Computed values

At the r²SCAN+rVV10 level, VPb2Br6 (No. 12) shows a net magnetic moment μ of 0.33 μB/atom.
According to DFT-PBEsol, SrMgNiGa (No. 160) has a C13 of 25.76 GPa, a C33 of 43.09 GPa, a C44 of 20.27 GPa, an orientationally averaged unscreened plasma frequency of 4.437 eV, an unscreened plasma energy in the basal plane of 5.188 eV and a Drude plasma frequency for light polarized along c of 2.284 eV.
At the rVV10 level, HfNb2Se6 (No. 162) shows a C33 of 52.10 GPa, a C44 of 14.53 GPa and a Voigt-Reuss-Hill Poisson ratio ν_VRH of 0.240.
At the TASK level, SnPb5S2Te4 (No. 8) shows a reciprocal of the direction-averaged inverse hole effective mass of 0.205 m_e.
According to BLYP, Zr3ScSb2 (P-4m2) (remark: doubtful: it includes the strain energy of another functional's geometry) has an enthalpy of mixing ΔH_mix from the P4/nmm end members Sc2Sb and Zr2Sb of 53.82 meV per atom.
According to DFT (r2SCAN), FeTaF6 (No. 225) has a mean atomic volume of 16.2 Å^3/atom.
At the hybrid DFT (HSE06) level, LaTiC (Pmmn) (on the lattice of LaScC) shows a density of states within about 0.2 eV of the Fermi energy of 0.837 states/eV per atom.
At the hybrid DFT (HSE06) level, AuCuInGaTe4 (No. 82) shows a mean atomic volume of 30.3 Å^3/atom.